HSE06 hybrid DFT run on cubic perovskite RbUO3 finished: electronic dielectric constant = 4.26, refr. index = 2.06, optical birefringence = 0.000, reflectance R (hν < Eg) = 0.121, optical polarizability = 10.1 Å³ per formula unit
r2SCAN+U and HSE06 run on GaAlCrF6 (space group #5) (remark: signs depend on the cell's orientation) finished: piezoelectric stress constant (e14) = 0.09 C/m², piezoelectric stress constant (e16) = 0.09 C/m², piezoelectric stress constant (e21) = 0.50 C/m², piezoelectric stress constant (e22) = 0.27 C/m², piezoelectric stress constant (e23) = 0.22 C/m², piezoelectric stress constant (e25) = 0.09 C/m²
r2SCAN meta-GGA run on Ni2ZnGe (space group Fm-3m) finished: average on-site force constant of Ni = 78 N/m, average on-site force constant of Zn = 130 N/m, average on-site force constant of Ge = 131 N/m
r2SCAN meta-GGA run on zirconium diselenide (space group #11), temperature: 300 K finished: lattice thermal conductivity κL in the a direction = 3.6 W/(m·K), b-direction phonon thermal conductivity kph = 5.9 W/(m·K), lattice part of the thermal conductivity along c = 6.7 W/(m·K)
HSE06+SOC run on Ba5Sb2O2 (space group P4/mmm) finished: intrinsic S at 600 K = -20 uV/K, intrinsic S at 900 K = -33 uV/K
r2SCAN and PBEsol+U run on Y2ScCrS6 (space group #14) finished: electronic dielectric constant = 9.62, lattice contribution to the static dielectric constant = 10.9, refr. index = 3.10, optical birefringence = 0.153, reflectance R (hν < Eg) = 0.263, optical polarizability = 35.7 Å³ per formula unit
HSE06+SOC run on SrCaSn2Te4 (space group P2/m), electrons finished: maximum S²σ/τ at 300 K for abs(S) ≥ 100 μV/K = 3.3 ×10¹⁰ W/(m K² s), maximum S²σ/τ at 600 K for abs(S) ≥ 100 μV/K = 27 ×10¹⁰ W/(m K² s)
r2SCAN+SOC run on sodium metasilicate (space group #36), hole-type charge carriers finished: peak thermoelectric power factor per relaxation time at 300 K = 21 ×10¹⁰ W/(m K² s), peak thermoelectric power factor per relaxation time at 600 K = 26 ×10¹⁰ W/(m K² s), peak thermoelectric power factor per relaxation time at 900 K = 24 ×10¹⁰ W/(m K² s)
r2SCAN meta-GGA run on EuSbO4 (space group #14) finished: one-dimensional rms displacement of Eu atoms at 0 K = 0.031 Å, one-dimensional rms displacement of Sb atoms at 0 K = 0.028 Å, one-dimensional rms displacement of O atoms at 0 K = 0.055 Å
r2SCAN+SOC run on Sm4O4Se3 (space group #38) finished: intrinsic a-axis conductivity per unit relaxation time (σa/τ) at T = 900 K = 0.0018 ×10¹⁸ per Ω m s, conductivity-to-relaxation-time ratio (undoped, b direction, 900 K) = 0.00021 ×10¹⁸ per Ω m s, intrinsic c-axis conductivity per unit relaxation time (σc/τ) at T = 900 K = 2.8e-05 ×10¹⁸ per Ω m s
r2SCAN meta-GGA run on Mg2B25 (space group #118) finished: average Mg vibrational frequency ωav = 305 cm-1, average B vibrational frequency ωav = 696 cm-1
r2SCAN+SOC run on AgInTe2 (space group Pna21), electrons (remark: The undoped crystal's own electrons and holes change the coefficient by 10 μV/K or more up to 10¹⁸ per cm³ at 900 K, and the second set's often at heavier doping and lower temperature too. Those values hang on the gap, and on giving electrons and holes the same relaxation time. r2SCAN usually makes a gap too narrow. HSE06 gives these bands a gap of 0.85 eV) finished: Seebeck coefficient S at T = 300 K and doping concentration 1e+18 cm⁻³ = -164 uV/K, Seebeck coefficient S at T = 300 K and doping concentration 1e+19 cm⁻³ = -54 uV/K